Compound & Space group & Case & Functional & Remark & Electron work function [eV] \\
\hline
PdTa$_{8}$ (100) surface & I4/mmm & d$_{slab}$ = 14.4 Å & HSE06 & - & 3.84 \\
Sn$_{2}$InTe$_{3}$ (11$\bar{2}$0) surface & P$\bar{3}$m1 & d$_{slab}$ = 4.4 Å & PBEsol & - & 4.12 \\
MgCuS2 & P3m1 & (11-20) surface, 7.6 Å film & LDA & - & 5.82 \\
ordered ScTe$_{0.5}$Se$_{0.5}$ (11$\bar{2}$0) surface & P$\bar{6}$m2 & d$_{slab}$ = 9.7 Å & r²SCAN & - & 3.31 \\
In$_{2}$PdZr (001) surface & Cmcm & d$_{slab}$ = 13.9 Å & optB88-vdW & - & 4.33 \\
Sn$_{2}$Pd$_{6}$Si & - & (10-10) film, ≈12-Å-thick layer, indices in the ordered crystal's lattice basis & PBEsol & - & 4.68 \\
BaAg2GaGe & - & (100) film, about 9 Å thick (on the ordered crystal's own axes), with Cu for the outermost Ag & PBEsol & - & 2.85 \\
CsF$_{2}$ & - & (001) film, approximately 11 Å thick & v2-sregTM & - & 6.95 \\
W$_{4}$NbS$_{5}$Se$_{5}$ & Cm & sheet, N = 2 layers & rVV10 & doubtful & 5.64 \\
CaLa2Pt2 & P4/mbm & (100) surface, 11.9 Å film & HISS+SOC & - & 2.77 \\
BiSnSe$_{3}$ (010) surface & P2$_{1}$/m & d$_{slab}$ = 6.0 Å & PBEsol & - & 4.94 \\
Al$_{2}$YLa (110) surface & P4/mmm & d$_{slab}$ = 10.3 Å & PBEsol & - & 3.00 \\
VIr3 & Pm-3m & (311) surface, 4.6 Å film & HSE12s & - & 5.05 \\
CoLaSr (100) surface & Cmcm & d$_{slab}$ = 7.8 Å & HSE06 & doubtful & 2.59 \\
D1a Cu$_{4}$Ti (100) surface & - & d$_{slab}$ = 5.8 Å & r²SCAN & - & 4.51 \\
LaScNi2Ga2 & P-3m1 & (10-10) surface, 3.7 Å film & r²SCAN+rVV10 & - & 4.43 \\
AlMg$_{3}$Sr$_{4}$ (110) surface & P4/mmm & d$_{slab}$ = 14.3 Å & PBEsol & - & 2.83 \\
NiLa$_{2}$Sb (010) surface & Pnma & d$_{slab}$ = 4.5 Å & PBEsol & - & 2.91 \\
Cu$_{5}$Pd (100) surface & Cmmm & d$_{slab}$ = 3.7 Å & EV93 & - & 4.14 \\
Ni$_{2}$CoRu (10$\bar{1}$0) surface & R$\bar{3}$m & d$_{slab}$ = 5.1 Å & r²SCAN & doubtful & 4.64 \\
MoTa$_{3}$As$_{3}$P (010) surface & Cm & d$_{slab}$ = 6.7 Å & HSE06 & - & 4.87 \\
Cr$_{7}$Mo$_{6}$ (10$\bar{1}$1) surface & R$\bar{3}$m & d$_{slab}$ = 12.3 Å & PBEsol & - & 4.32 \\
BiSb$_{3}$S$_{3}$Te$_{3}$ & - & Sn atom occupying a Bi lattice site in a sheet, sublattice concentration 1/4 & MS0 & - & 5.00 \\
InPd$_{4}$Y$_{5}$ (110) surface & P4/mmm & d$_{slab}$ = 9.9 Å & N12 & - & 2.94 \\
ZnCa$_{3}$ (100) surface & Pnma & d$_{slab}$ = 7.9 Å & PBEsol & - & 2.55 \\
Ni$_{4}$CaSi$_{6}$ (001) surface & I$\bar{4}$2m & d$_{slab}$ = 4.2 Å & LDA & - & 4.89 \\
Pt$_{2}$Te (0001) surface & P6$_{3}$/mmc & d$_{slab}$ = 17.4 Å & HSE06 & doubtful & 4.95 \\
Ta2Mo2CN & P-3m1 & (11-20) surface, 9.3 Å film & LDA & - & 4.13 \\
DyH$_{2}$ (110) surface & Fm$\bar{3}$m & d$_{slab}$ = 3.7 Å & PBEsol & - & 2.43 \\
Ca$_{2}$Sr$_{3}$Ba$_{4}$ (010) surface & C2/m & d$_{slab}$ = 13.3 Å & r²SCAN+SOC & - & 2.54 \\
AlBaSiF (100) surface & P4/nmm & d$_{slab}$ = 16.8 Å & PBEsol & doubtful & 3.37 \\
GaPd$_{2}$Mn (100) surface & I4/mmm & d$_{slab}$ = 5.9 Å & PBEsol & - & 4.41 \\